DFT results

Within PBE0-D3(BJ), the gas-phase reaction Ir(acac)(cod) → Ir(acac) + cod (acac: acetylacetonato, cod: 1,5-cyclooctadiene) is found to have a shortest Ir-C separation between the reactant's central atom and its leaving ligand of 2.080 angstrom, a max. Ir-C bond length, leaving ligand in reactant of 2.093 angstrom, a total Wiberg-Mayer bond order to the dissociating ligand of 2.37, an atoms-in-molecules (AIM) charge on the leaving ligand in the reactant of -0.17 e and a ΔE_elec for dissociation into unrelaxed fragments of 676 kJ mol⁻¹. the reaction N2H4* + Cl* → NH2NH* + HCl* on Rh(111) precovered with 4.0 Cl per nm² (1.01 nm² cell) was studied in harmonic transition-state theory on optB88-vdW//rev-vdW-DF2 (remark: the same calculation in rev-vdW-DF2 missed its lab check on clean surfaces' barriers), where its log10 k_fwd (s⁻¹ per site, unit coverages) at 200 °C equals 1.9, its log10 k_fwd (s⁻¹ per site, unit coverages) at 300 °C equals 4.1 and its log10 k_fwd (s⁻¹ per site, unit coverages) at 400 °C equals 5.6. the product complex of the gas-phase reaction RuCp2 + SiF(OSiH3)3 → RuCpF + Si(OSiH3)3(cyclo[CHCHCHCHCH]) (singlet; second reactant: a molecular model of a fluoride; surface modeled: silica) was studied in ωB97X-D3(BJ), where its Ru-C bond length (bond that breaks during the reaction) equals 2.15 angstrom, its ruthenium-carbon bond order from Mayer analysis for the bond that the reaction breaks equals 2.29, its Si-F bond length (bond that breaks during the reaction) equals 2.21 angstrom, its silicon-fluorine bond order from Mayer analysis for the bond that the reaction breaks equals 0.20, its Ru–F separation for the bond created by the reaction equals 2.07 angstrom and its Ru-F Mayer bond order (bond formed by the reaction) equals 0.33. the reaction Ru(dmpd)* → Ru(CH3C(CH)CHC(CH2)CH3)* + H* on Ru(0001) (dmpd: 2,4-dimethylpentadienyl) was studied in rev-vdW-DF2 (remark: this method missed its lab check), where its transition-state energy relative to the adsorbed reactant equals 0.40 eV. The Zn(Ga)–Zn(Ga) complex in monoclinic InGaZnO4 in P2/m, No. 10 (Ga and Zn ordered in rows, charge +1, spin 3/2, about Cs symmetry, nucleus: In with 6 O at 2.16 to 2.23 Å, 3.14 Å from the atom with the most spin) was studied in PBEsol on HSE06 geometries (remark: a mean over unlike nuclei or directions), where its indium-115 quadrupole coupling constant eQV_zz/h equals 183 MHz and its net unpaired spin inside the atomic Voronoi polyhedron equals -0.002 electrons. An O atom (bonded to 2 In, 1 Ga and 2 Zn; to 2 In, 1 Ga and 1 Zn without the defect; 2.86 Å from the defect) at interstitial H (charge -1; as H on metal; nearest metals Ga at 1.6 Å, Zn at 2.1 Å, In at 3.1 Å, Zn at 3.2 Å and In at 3.3 Å) in amorphous phase of In-Ga-Zn-O with 3:1:2 cation stoichiometry was studied in r2SCAN (remark: such values missed their lab check; a learned potential made the glass; usually not the lowest form at this charge; includes a lasting rearrangement of the glass), where its ¹⁷O C_Q equals -3.70 MHz and its electric-field-gradient (EFG) asymmetry η equals 0.57. cyclo[C(CHCH3)CHCHCHCH]* + * → cyclo[C(CHCH3)CCHCHCH]* + H* on NiSi(111) (Ni/Si-terminated) was studied in rev-vdW-DF2 (remark: the surface itself rearranges), where its stretched C-H bond length in the TS geometry (bond breaking) equals 1.92 angstrom, its modulus of the imaginary harmonic frequency of the transition structure on a rigid slab equals 712 cm-1, its transition-state net Bader charge of the adsorbate equals -2.55 e and its zero-point energy contribution to the forward activation barrier equals -0.18 eV. Mg on Ga's site next to interstitial H in β-Ga2O3 in C2/m (charge +1, spin 1/2, on the Ga site with 6 O at a mean 2.00 Å, about C1 symmetry) was studied in r²SCAN on HSE06 geometries, where its net spin magnetization summed over all Ga sites equals -0.02 electrons, its net spin magnetization summed over all H sites equals 0.00 electrons, its net spin magnetization summed over all Mg sites equals 0.00 electrons and its net spin magnetization summed over all O sites equals 1.02 electrons. The reaction O-H* + SiMe3(NMe2) → O-SiMe3* + HNMe2 (SiMe3(NMe2) = (dimethylamino)trimethylsilane) on amorphous SiO2 with 4.1 OH per nm² (1.45 nm² cell, gas at 10 Pa) was studied in transition-state theory on optB88-vdW//r²SCAN+rVV10 (remark: r2SCAN+rVV10 missed its lab check on sticking probabilities; one patch of a glass that a learned potential made; the saddle may be that of another motion; the slab has a lower form), where its Arrhenius activation energy of the reaction from the adsorbed state at 250 °C equals 0.72 eV, its log k (base 10, k in s⁻¹) for the surface reaction from the adsorbed state at 250 °C equals 4.4, its log10(k_−1/s⁻¹) for the reverse step at 250 °C equals 0.2 and its log10 γ (γ = reaction probability per collision) at 250 °C equals -2.3. Si randomly substituted for Ir in orthorhombic IrSi in Pnma, No. 62 (defect-to-lattice-site ratio 3.0:100, corresponding to 6% of the iridium positions) was studied in r²SCAN on PBEsol geometries (remark: a cell changed shape, which a film might not allow), where its N(E_F) equals 0.24 states/(eV atom). Within PBE0-D3(BJ)/SMD//B3LYP-D4 with 12 explicit outer waters, [WOF2(OH)(H2O)2](aq) + HF(aq) = [WOF3(H2O)2](aq) + H2O (remark: not checked against measurements, and ωB97M-V/SMD's mean absolute error on binding constants is 1.8 log units) is found to have a log10(K_eq) at T = 25 °C of 1.4. Within HSE06 on r²SCAN geometries, a Ga atom (bonded to 4 O; 3.75 Å from the defect) at an O vacancy holding two H (charge +2; as one H on metal and a hydroxyl; the missing O was bonded to 3 Ga; nearest metals Ga at 1.8 Å, Ga at 1.9 Å, Ga at 2.2 Å, Ga at 3.4 Å and Ga at 3.7 Å) in amorphous Ga-Zn oxide (Ga:Zn = 5:1) (remark: such values missed their lab check; a learned potential made the glass) is found to have a gallium-71 quadrupolar coupling C_Q of -18.9 MHz. The N(i)–Ge(Ga) complex in GaN (charge 0, Cs symmetry, local vibrational mode: the highest of 5, mainly a stretch of N-N) was studied in r2SCAN, where its vibrational frequency in the harmonic approximation equals 1107 cm-1, its ν̃_harm (¹⁴N → ¹⁵N at the defect's N) equals 1092 cm-1 and its harmonic LVM frequency (¹⁵N instead of ¹⁴N on one atom 1.43 Å away from the defect nitrogen) equals 1087 cm-1. Within transition-state theory with Eckart tunneling on PBE0-D3(BJ)//ωB97X-D3(BJ), the gas-phase formation of BBr2I and HBr from BBr3 and HI by protonolysis (remark: the same calculation in ωB97M-V missed its lab check on rates) is found to have a log10(k_∞/cm³ molecule⁻¹ s⁻¹) at 100 °C of -23.0, a log10(k_∞/cm³ molecule⁻¹ s⁻¹) at 200 °C of -20.9, a log10(k_∞/cm³ molecule⁻¹ s⁻¹) at 300 °C of -19.5 and a log10(k_∞/cm³ molecule⁻¹ s⁻¹) at 400 °C of -18.4. A Zn atom (bonded to 5 O; 3.90 Å from the defect) at an O vacancy holding one H (charge -1; as H on metal; the missing O was bonded to 3 In; nearest metals In at 1.8 Å, In at 2.0 Å, In at 2.5 Å, Zn at 2.6 Å and In at 3.6 Å) in amorphous phase of In-Ga-Zn-O with 3:1:1 cation stoichiometry was studied in r2SCAN (remark: not checked against measurements; a learned potential made the glass; metals trap two of the electrons, and in HSE06 such forms are almost never as stable as charge +1; without the cell's charged background, about 0.2 eV higher per unit of positive charge; with the core hole its sign may differ), where its Zn 1s binding energy shift in the initial-state approximation, relative to the Zn mean in the pristine film equals 0.13 eV and its initial-state Zn 1s core-level shift (CLS) from the same atom's binding energy in the pristine structure equals -0.01 eV. HiPr-amd adsorbed on Ni-terminated δ-Ni2Si(100) (axes b < a < c) (HiPr-amd: N,N'-diisopropylacetamidine) was studied in r²SCAN+rVV10//rev-vdW-DF2 (remark: the same calculation in rev-vdW-DF2 missed its lab check on binding energies), where its adsorption free energy in the harmonic approximation at 200 °C and 10 Pa equals -0.69 eV, its adsorption free energy in the harmonic approximation at 300 °C and 10 Pa equals -0.37 eV and its adsorption free energy in the harmonic approximation at 400 °C and 10 Pa equals -0.05 eV. the aqueous cleavage of the Ge-H bond of GeH(GeH3)2-H (a cluster model of germanium) by F⁻ (no further explicit waters, etchant at 1 mol/L, direct path with no adduct) was studied in ωB97M-V/SMD//B3LYP-D4 (remark: this method missed its lab check; with so few waters the separated reactants lie too high, so the etchant seems too reactive), where its ΔG(separated reactants → reactant complex) at 25 °C equals 15.8 kJ mol⁻¹ and its product-complex free energy at 25 °C, referenced to the free reactants equals 113.2 kJ mol⁻¹. Within r²SCAN+rVV10, monoclinic (P21/c) Hf0.5Zr0.5O2 with Sc on 6.25% of the cation sites and compensating vacancies on 1.56% of the O sites (clamped to the polar phase's (111) plane at +1% biaxial strain, in its own lowest orientation, one quasi-random Hf15Zr15Sc2O63 cell) is found to have an average effective coordination number of Sc of 6.1, a mean bond distance of Sc to its bonded neighbours of 2.121 angstrom, an average effective coordination number of Hf of 6.7, a mean bond distance of Hf to its bonded neighbours of 2.118 angstrom, an average effective coordination number of Zr of 6.6 and a mean bond distance of Zr to its bonded neighbours of 2.130 angstrom. An O atom (bonded to 4 Zn at 1.92 to 2.03 Å) in amorphous phase of In-Ga-Zn-O with 1:3:6 cation stoichiometry (defect-free quenched configuration #2) was studied in LAK on r²SCAN geometries (remark: such values missed their lab check; a learned potential made the glass), where its ¹⁷O C_Q equals 1.54 MHz. Within HSE06 on r²SCAN geometries, an H atom (neighbours Ga at 1.62 Å (which has 3 O), Ga at 1.81 Å (4 O); nearest O at 2.55 and 2.64 Å; H at 2.25 Å) at an O vacancy holding two H (charge +1; as two H on metals; the missing O was bonded to 3 Ga and 1 Zn; nearest metals Ga at 1.8 Å, Ga at 2.0 Å, Ga at 2.4 Å, Zn at 2.5 Å and Ga at 3.5 Å) in amorphous phase of In-Ga-Zn-O with 1:4:1 cation stoichiometry (remark: a learned potential made the glass; the structure isn't a minimum in HSE06; this form is never the stable one in HSE06) is found to have an atomic s spin population ρ_s in the PAW sphere of 0.007 electrons. The etch step (*Ge)2(*GeCl)SiCl + Cl(g) → (*Ge)2SiCl2 + *GeCl• (Cl• breaking the Si-Ge dimer bond, from the Si side; Ge in place of three of the site's Si neighbours) on silicon (100)-(2×1) with a single chlorine on each dimer atom (1.18 nm² surface cell) was studied in rev-vdW-DF2//r²SCAN+rVV10 (remark: r2SCAN+rVV10 missed its lab check on barriers; a structure isn't fully relaxed; its electronic state is in doubt; other bonds change too; semilocal DFT tends to lower or remove radicals' barriers; the etchant has already bound at the start; the saddle may be that of another motion), where its forward activation barrier from an intermediate state equals 0.24 eV. the gas-phase reaction NbCl4(OMe) → NbCl4 + OMe was studied in PBE0-D3(BJ), where its Nb-O bond length to the leaving ligand in the reactant equals 1.835 angstrom, its total Wiberg-Mayer bond order to the dissociating ligand equals 1.15, its relaxed force constant of the bond that breaks equals 441 N/m, its atoms-in-molecules (AIM) charge on the leaving ligand in the reactant equals -0.42 e and its ΔE_elec for dissociation into unrelaxed fragments equals 398 kJ mol⁻¹. Within HSE06 on r²SCAN+rVV10 geometries, an α-PbO2-type TiO2 supercell (8 formula units) containing 2 B on the Ti sublattice and 1 oxygen vacancy (stress-free P1 structure, lowest-energy arrangement identified) (remark: not checked against measurements; the α-PbO2-type cell is probably only metastable; the α-PbO2-type cell is partly reconstructed; the α-PbO2-type cell's phonons weren't tested) is found to have a theoretical E_g of 4.02 eV. Within r2SCAN, an O atom (bonded to 2 Ga and 1 Zn; 2.78 Å from the defect) at an O vacancy holding one H (charge +1; as H on metal; the missing O was bonded to 2 Ga and 1 Zn; nearest metals Ga at 2.0 Å, Ga at 2.0 Å, Zn at 2.9 Å, Ga at 3.2 Å and Ga at 3.3 Å) in amorphous phase of In-Ga-Zn-O with 1:3:2 cation stoichiometry (remark: such values missed their lab check; a learned potential made the glass) is found to have a ¹⁷O C_Q of 5.06 MHz and an electric-field-gradient (EFG) asymmetry η of 0.41.